DFT results

A (111) surface slab of Pt (thickness ≈ 9 Å) was studied in HISS, where its D(E) averaged from about 0.2 eV below to about 0.2 eV above EF equals 1.067 states/eV per atom.
CoB(110) surface (I4_1/amd) (5.2 Å thick layer) was studied in DFT (LDA), where its D(E) averaged from about 0.2 eV below to about 0.2 eV above EF equals 0.696 states/eV per atom.
Within DFT-HSE06, L12 SnPt3(311) surface (3.6 Å thick layer) is found to have a D(E) averaged from about 0.2 eV below to about 0.2 eV above EF of 0.554 states/eV per atom.
Within DFT-PBEsol, a (110) film of Zr4NbPd3 (about 7 Å thick, with Pt for the outermost Pd) is found to have a D(E) averaged from about 0.2 eV below to about 0.2 eV above EF of 1.383 states/eV per atom.
Al4Ni2RhIr(11-20) surface (R-3m) (6.2 Å thick layer) was studied in vdW-DF2, where its D(E) averaged from about 0.2 eV below to about 0.2 eV above EF equals 0.489 states/eV per atom.
Within HSEsol, the (101) surface of Hf5N4 (I4/m) (11.5 Å film) is found to have a D(E) averaged from about 0.2 eV below to about 0.2 eV above EF of 0.349 states/eV per atom.
Cu2Ag7(0001) surface (R-3) (13.6 Å thick layer) was studied in r2SCAN+rVV10, where its D(E) averaged from about 0.2 eV below to about 0.2 eV above EF equals 0.291 states/eV per atom.
RuPu (Pm-3m) was studied in DFT-r2SCAN (remark: doubtful), where its D(E) averaged from about 0.2 eV below to about 0.2 eV above EF equals 1.470 states/eV per atom, its average Fermi velocity equals 2.662 10⁵ m/s, its spin polarisation near the Fermi level equals 64.27 % and its largest single-site spin moment (m_max) equals 4.926 μB.
AlMoTiC(11-20) surface (P6_3mc) (6.0 Å thick layer) was studied in HISS, where its D(E) averaged from about 0.2 eV below to about 0.2 eV above EF equals 0.252 states/eV per atom.
The (100) surface of Pt4Cu3 (I4/mmm) (6.8 Å film) was studied in DFT-HSE06, where its D(E) averaged from about 0.2 eV below to about 0.2 eV above EF equals 0.425 states/eV per atom.
Within DFT-PBEsol, Cu5Pd2Rh(100) surface (I4/mmm) (9.5 Å thick layer) is found to have a D(E) averaged from about 0.2 eV below to about 0.2 eV above EF of 0.984 states/eV per atom.
Within DFT (LDA), a (101) film of MgTi2Ir2 (about 11 Å thick (on the ordered crystal's own axes), with Rh for the outermost Ir) is found to have a D(E) averaged from about 0.2 eV below to about 0.2 eV above EF of 0.785 states/eV per atom.
A (100) surface slab of Al3ZnTi2 (≈8-Å-thick layer with the outermost Al substituted by Sn, indices in the ordered crystal's lattice basis) was studied in WC, where its D(E) averaged from about 0.2 eV below to about 0.2 eV above EF equals 0.612 states/eV per atom.
Within DFT (LDA), Sn4CuCo(11-20) surface (R-3m) (4.4 Å thick layer) is found to have a D(E) averaged from about 0.2 eV below to about 0.2 eV above EF of 0.790 states/eV per atom.
Al2Au2Zr(100) surface (P4/nmm) (6.1 Å thick layer) was studied in r2SCAN+SOC, where its D(E) averaged from about 0.2 eV below to about 0.2 eV above EF equals 0.584 states/eV per atom.
Within optB86b-vdW, Al2Th2C3(010) surface (Pnnm) (17.3 Å thick layer) is found to have a D(E) averaged from about 0.2 eV below to about 0.2 eV above EF of 0.251 states/eV per atom.